Computed values

## freestanding (010)-oriented HfO2 thin film 6 cation layers thick, cut from the ferroelectric orthorhombic Pca2_1 phase, bare slab, in-plane cell relaxed, areas taken before relaxation, polar axis [001]
LDA on r²SCAN+rVV10 geometries results
remark: not checked against measurements
surface energy σ (mean of both faces): 2.1 J m-2
energy with respect to the bulk monoclinic (P21/c) phase: 631.0 meV per cation
E(parent bulk) − E(monoclinic P21/c bulk): 48.6 meV per cation
absolute vacuum-level difference between the two surfaces: 0.00 eV

## a free-standing (001) film of 6 cation layers cut from tetragonal (P42/nmc) ZrO2, indexed on a 3.6 × 3.6 × 5.2 Å cell, at -1.5% biaxial strain, bare
PBEsol on r²SCAN+rVV10 geometries results
remark: not checked against measurements
surface energy σ (mean of both faces, relative to the equally strained crystal): 1.3 J m-2
energy above the unstrained bulk P21/c phase: 443.9 meV per cation
bulk energy change from the unstrained monoclinic (P21/c) phase to the parent crystal at the slab's strain: 96.3 meV per cation
absolute vacuum-level difference between the two surfaces: 0.00 eV

## freestanding (111)-oriented Hf0.5Zr0.5O2 thin film 5 cation layers thick, cut from the ferroelectric orthorhombic Pca2_1 phase, spontaneous polarization along c, Hf/Zr/Hf/Zr plane sequence, 3 H2O/45 Å² adsorbed on each face, 1 H⁺/45 Å² shifted from the + face to the − face
r²SCAN on r²SCAN+rVV10 geometries results
remark: not checked against measurements
surface energy σ (mean of both faces, relative to the crystal and free H2O at 0 K): 0.0 J m-2
energy with respect to the bulk monoclinic (P21/c) phase and isolated H2O at 0 K: 55.9 meV per cation
E(parent bulk) − E(monoclinic P21/c bulk): 54.6 meV per cation
H2O adsorption energy per cell relative to the bare film (negative = favorable): -7.984 eV